With r2SCAN, we obtain for monoclinic HfMgSc2P4 in P2/m an atomic volume of 18.7 Å3/atom.
Calculations on trigonal Nb2LiNaO4 in P-3m1 with r2SCAN yield an atomic volume of 10.2 Å3/atom.
With r2SCAN+U, we obtain for tetragonal CuBiTeO6 in P4_2nm an atomic volume of 12.3 Å3/atom.
Calculations on orthorhombic C15H16N4O4 in C222_1 with r2SCAN+rVV10 yield an atomic volume of 9.1 Å3/atom.
With r2SCAN+U, we obtain for monoclinic PuRb2O3 in C2/m an atomic volume of 18.9 Å3/atom.
With r2SCAN, we obtain for tetragonal SnGa2Sc2 in P4/mbm an atomic volume of 19.9 Å3/atom.
Calculations on rhombohedral NpRb12O7 in R-3 with r2SCAN+rVV10 yield an atomic volume of 39.5 Å3/atom.
Calculations on hexagonal RhZrGe in P-62m with r2SCAN yield an atomic volume of 16.9 Å3/atom.
With r2SCAN, we obtain for triclinic BaCuSe2O8 in P-1 an atomic volume of 13.8 Å3/atom.
Calculations on double perovskite ScLiK2F6 with r2SCAN yield an atomic volume of 13.4 Å3/atom.
Calculations on tetragonal MoTa4 in I4/m with r2SCAN yield an atomic volume of 17.5 Å3/atom.
With r2SCAN, we obtain for tetragonal HfSrBaO4 in I4mm an atomic volume of 16.0 Å3/atom.
With r2SCAN, we obtain for orthorhombic InZn5Rh6 in Immm an atomic volume of 13.8 Å3/atom.
Calculations on orthorhombic PaAgFrS3 in Cmcm with r2SCAN+rVV10 yield an atomic volume of 28.4 Å3/atom.
With r2SCAN, we obtain for Ac2In(SH)S4 in Cmc21 an atomic volume of 23.7 Å3/atom.
Calculations on trigonal HfInRbF6 in P-31c with r2SCAN yield an atomic volume of 18.2 Å3/atom.